DFT results

Formula & Symmetry & Case & Method & Result \\
\hline
rhombohedral vanadium chromium germanide V$_3$Cr$_3$Ge$_2$ & R32 & (10$\bar{1}$0) slab, 7.5 Å film & HSE06 & WF 4.3 eV \\
monoclinic titanium tantalum oxide TiTaO$_4$ & P2/c & - & r2SCAN & cell parameter a 4.704 Å; unit cell dimension b 5.647 Å; c 5.050 Å; calculated density 7.249 g/cm³; average nearest-neighbor distance ⟨d$_{NN}$⟩ 1.949 Å; conventional-cell β 91.11 deg \\
monoclinic zirconium tantalum carbide Zr$_3$Ta$_2$C$_5$ & C2/m & (100) slab, 18.7 Å film & r2SCAN & WF 4.6 eV \\
titanium molybdenum rhenium sulfide TiMoReS$_6$ & - & Mo$_{\mathrm{S}}$[0] (next to 2 Mo and 1 Ti) in a sheet, 27-atom cell & TASK & density of electronic states g(E) within roughly 0.4 eV on either side of the Fermi level 0.184 states/eV per atom \\